tetragonal EuGa2Al2 in I4/mmm, (100) facet, 6.3 Å thick layer by HSE06 hybrid DFT → net magnetic moment 1.44 μB/atom
tetragonal Ni5Cu in P4/mmm, (110) facet, 5.2 Å thick layer by r2SCAN meta-GGA → density of states within about 0.2 eV of the Fermi level 1.193 states/eV per atom, spin polarisation near the Fermi level -75.98 %, largest spin moment on one atom 0.898 μB
tetragonal YRh2B2C in I4/mmm by HSEsol → computed band gap 0.00 eV
tetragonal BaMnFeP2 in I-4m2, (100) facet, 3.8 Å thick layer by r²SCAN+rVV10 → density of states within about 0.2 eV of the Fermi level 0.326 states/eV per atom, spin polarisation near the Fermi level 41.24 %, largest spin moment on one atom 3.701 μB
triclinic ordered Al1.5In0.5Se5 in P1 by rev-vdW-DF2 → formation energy -0.53 eV/atom
D019 Ni3In, substitutional Pd impurity at the Ni site (Pd_Ni), 1 of 18 replaced by GGA-PBEsol (remark: doubtful) → net spin moment of the cell 2.863 μB
tetragonal Sc2AsSe in P4/mmm, neutral As-on-Sc antisite (As_Sc) (next to 4 As and 2 Se), 32 atoms per supercell by r2SCAN meta-GGA → density of states within about 0.4 eV of the Fermi level 0.422 states/eV per atom
cubic TaTcIrAl in F-43m, (110) facet, 6.5 Å thick layer by r2SCAN meta-GGA → mean distance to the nearest neighbour 2.612 Å, distance between the film's outermost nuclei 4.607 Å, shortest distance between two atoms 2.580 Å